Crystal; Symmetry; Method; Remark; Magnetic moment [μB per atom]
BaCo2F6; Fm-3m; DFT-HSE06; -; 0.00
ordered TiRu2Sn0.5Ge0.5; P4/mmm, #123; DFT-r2SCAN; -; 0.00
Hg2 O7 Ta2; C2/c, #15; DFT-r2SCAN; -; 0.00
Cd3 Nb4 P6 S6 Ta5; P-62m, #189; DFT-r2SCAN; -; 0.00
Ag4 Ga3 Sc8 Sn1; Pm-3m, #221; DFT-PBEsol; -; 0.00
Cu3 Te4 Ti1; P-42m, #111; r²SCAN+rVV10; -; 0.00
Pt2W3O12; Cmm2; DFT-r2SCAN; -; 0.00
In3TiSe3S2; P3; r²SCAN+rVV10; -; 0.00
C5 Sc3 Ti3; Cm, #8; DFT-r2SCAN; the magnetic order is undecided; 0.09
Be8 In1 Mg7 S16; P-4, #81; r²SCANh; -; 0.00
Fe1 Ga1 Pt1; P63/mmc, #194; DFT-r2SCAN; -; 1.04
Ir1 Sr2; I4/mcm, #140; DFT-PBEsol; -; 0.00
Br2 Cl4 K1 Pb1 Rb1 Sn1; P-1, #2; r²SCAN+rVV10; -; 0.00
NiGa2O4; P4122; r²SCAN+U; -; 0.00
NaInSe2; I-42d; DFT-r2SCAN; -; 0.00
Ta13Sn2C12; P-3m1; DFT-r2SCAN; -; 0.00
Al2 Ba2 La2 O9 Sr1; I4/mmm, #139; DFT-r2SCAN; -; 0.00
Ge2 Hf1 O6; C2/c, #15; DFT-r2SCAN; -; 0.00
O6 Pd2 V1; P42/mnm, #136; DFT-r2SCAN; -; 0.00
F12 Li1 Mg4 Rh1; Cmm2, #35; DFT-r2SCAN; -; 0.00
Ca1 Hf2 N3; Immm, #71; DFT-r2SCAN; -; 0.00
O4 Sn1 W1; Pnma, #62; DFT-r2SCAN; -; 0.00
C8 Sc6 W1 Zr2; R-3, #148; DFT-r2SCAN; -; 0.00
NaPdSi; P4/nmm; DFT-r2SCAN; -; 0.00
TaWPt2; I-4m2; DFT-r2SCAN; the magnetic order is undecided; 0.52
Ac3VO7; P63; DFT-r2SCAN; -; 0.00
Cs1 In11 Sc12 Se36 Ta4; C2/m, #12; r²SCAN+rVV10; -; 0.00
K2 O7 W2; P21/c, #14; DFT-r2SCAN; -; 0.00
Au3 Pd2 Pt4; C2/m, #12; DFT-r2SCAN; -; 0.00
C53 Si1; F-43m, #216; DFT-HSE06; -; 0.00
Sc6GaN6; P4/nmm; DFT-r2SCAN; -; 0.00
La29As24Te4Se3; C2/m; r²SCAN+rVV10; -; 0.00